Q: What does DFT-PBEsol give for the band of the C-C stretch of CH bonded to two C and Hf (the lower in wavenumber of 2 such; one mode per cell) at the reacting site before the step O-Hf(C5H5)(NMe2)(OH)* + H2O → O-Hf(C5H5)(OH)2* + HNMe2 (earlier: HfCp(NMe2)3 binds at O-H and loses NMe2 as HNMe2, then H2O replaces the grafted group's NMe2 with OH, releasing HNMe2) on low-cristobalite SiO2(101) (single-silanol coverage: 4.9 nm⁻²) (in-plane cell area of 1.6 nm²) (remark: such values missed their lab check in r2SCAN+rVV10)?
A: The vibrational frequency in the harmonic approximation is 1134 cm-1.